DFT (PBEsol) predicts that As₂CuIn₃Se₂ [P4̄m2, tetragonal] (ε = +3% along [110], all other strain components zero) (remark: doubtful) has a uniaxial stress, positive in tension of 2.258 GPa.
DFT (PBEsol) gives HfO₆SiZr [P2, monoclinic] (ε = +4.5% along [010], all other strain components zero) a uniaxial stress, positive in tension of 5.067 GPa.
DFT (PBEsol) gives ordered In₀.₇₅Ga₀.₁₂₅Al₀.₁₂₅N [P3m1, trigonal] (ε = -4.5% along [0001], all other strain components zero) a uniaxial stress, positive in tension of -12.00 GPa.
DFT (PBEsol) gives Bi₅Ga₆Sb [Cm, monoclinic] ([010] axis strained uniaxially by -1.5%) a uniaxial stress, positive in tension of -0.931 GPa.
DFT (PBEsol) gives Na2LaNdO4 [I-4m2] (+3% uniaxial strain along [110], other dimensions held) (remark: doubtful: the cell may not be fully relaxed) a uniaxial stress, positive in tension of 4.789 GPa.
DFT (PBEsol) gives Ge3N4 [P31c] (-2.25% uniaxial strain along [1-100], other dimensions held) a uniaxial stress, positive in tension of -6.851 GPa.
DFT (PBE) gives delafossite CuO₂Sc [R3̄m, rhombohedral] ([0001] axis strained uniaxially by -1.2%) (remark: doubtful) a uniaxial stress, positive in tension of -3.467 GPa.
DFT (PBE) predicts that BaSrHfTiO6 [Cm] (+2% uniaxial strain along [001]) has a uniaxial stress, positive in tension of 4.720 GPa.
r2SCAN meta-GGA gives GeSn₂Te₃ [P3̄m1, trigonal] ([0001] axis strained uniaxially by -1%) a uniaxial stress, positive in tension of -0.552 GPa.
DFT (PBE) predicts that O₆PbSn₂Sr [I4̄2m, tetragonal] (ε = +2% along [001], all other strain components zero) has a uniaxial stress, positive in tension of 4.565 GPa.
DFT (PBEsol) predicts that ordered W₀.₅Mo₀.₅O₃ [P2₁, monoclinic] ([100] axis strained uniaxially by +1.5%) has a uniaxial stress, positive in tension of 1.456 GPa.
DFT (PBEsol) gives MgAg2In [Fm-3m] (-4.5% uniaxial strain along [111], other dimensions held) a uniaxial stress, positive in tension of -9.300 GPa.